Computed values

SrAg2V4O12 in P4/nbm | r²SCAN | field gradient Vzz (V) -5.02 ×10²¹ V/m² | field gradient's asymmetry (V) 0.33 | quadrupole coupling size (V) 6.31 MHz | highest NQR line (V) 1.34 MHz
Ba3In3Al in C2/m | r²SCAN | mean Bader charge (Ba) 1.15 e | mean Bader charge (In) -1.10 e | mean Bader charge (Al) -0.14 e
TbFe6Ge6 in Cmcm | r²SCAN | electrons per atom (filled shells, Tb 5d) 2.6 | band centre from the Fermi level (filled shells, Tb 5d) -3.51 eV | electrons per atom (filled shells, Fe 3d) 6.8 | band centre from the Fermi level (filled shells, Fe 3d) -2.92 eV | electrons per atom (filled shells, Ge 4s) 1.4 | band centre from the Fermi level (filled shells, Ge 4s) -9.34 eV
ScMnAsO in P4/nmm | r²SCAN | nearest neighbours (Sc–O) 2.12 Å | nearest neighbours (Mn–As) 2.49 Å
ZnInGaTe3S in P1 | r²SCAN+rVV10 | quadrupole coupling size (In) 36.1 MHz | highest NQR line (In) 5.91 MHz | field gradient Vzz (Ga) 1.30 ×10²¹ V/m² | field gradient's asymmetry (Ga) 0.54 | quadrupole coupling size (Ga) 5.38 MHz | highest NQR line (Ga) 2.82 MHz
Nb6Mo5Al in Immm | r²SCAN | colour CIELAB (L*) 82 | colour CIELAB (a*) 1 | colour CIELAB (b*) 4 | colour CIELAB (C*) 4
TiNiSi-type HoPdAl | r²SCAN | colour CIELAB (L*) 81 | colour CIELAB (a*) -1 | colour CIELAB (b*) 4 | colour CIELAB (C*) 4
Ba3Ga4Sn4 in Immm | r²SCAN | permittivity at 633 nm (ε1) 6.4 | permittivity at 633 nm (ε2) 20
Ti9Zn2Ga in P4/mmm | r²SCAN | plasma frequency 2.47 eV | rms Fermi velocity 2.13 ×10⁵ m/s | resistivity times mean free path 18.6 ×10⁻¹⁶ Ω m² | lowest plasma frequency 2.36 eV | highest plasma frequency 2.68 eV | resistivity times mean free path along best axis 17.4 ×10⁻¹⁶ Ω m²
LaRhSb2 in P4/nmm | r²SCAN+rVV10 | electrons per atom (filled shells, Sb 5s) 1.6 | band centre from the Fermi level (filled shells, Sb 5s) -9.67 eV | electrons per atom (filled shells, Sb 5p) 3.3 | band centre from the Fermi level (filled shells, Sb 5p) -3.16 eV
NaAg2CeCl6 in P21/c | r²SCAN+U | electrons per atom (filled shells, Ag 4d) 9.9 | band centre from the valence band top (filled shells, Ag 4d) -2.38 eV | electrons per atom (filled shells, Ce 5d) 1.5 | electrons per atom (filled shells, Ce 4f) 1.2 | band centre from the valence band top (filled shells, Ce 4f) -0.19 eV | electrons per atom (filled shells, Cl 3p) 5.5
CuRhF5 in C2/c | r²SCAN+rVV10 | bulk over shear modulus 2.06 | longitudinal sound speed 3.45 km/s | transverse sound speed 1.87 km/s | mean sound speed 2.09 km/s | Debye temperature 269 K | minimum lattice thermal conductivity 0.75 W/(m K)